Simulation summary

ordered Hf0.5Zr0.5O2 (space group Cmmm), platinum-for-zirconium substitution (Pt_Zr) by r2SCAN with HSE06 band edges (remark: spin-orbit coupling matters here, and is left out; less sure for a partly filled d or f shell; a charge may not be stable; the host's gap may be too narrow) => (0/-1) charge transition level above the VBM 3.30 eV, (0/-1) charge transition level below the CBM 2.00 eV, (-1/-2) charge transition level above the VBM 3.50 eV, (-1/-2) charge transition level below the CBM 1.80 eV
HfO2 (space group P42/nmc), vanadium (V, which isn't a vacancy) on Hf's site by r2SCAN with HSE06 band edges (remark: less sure for a partly filled d or f shell; the host's gap may be too narrow; this method missed its lab check) => (-1/-2) charge transition level above the VBM 4.72 eV, (-1/-2) charge transition level below the CBM 1.65 eV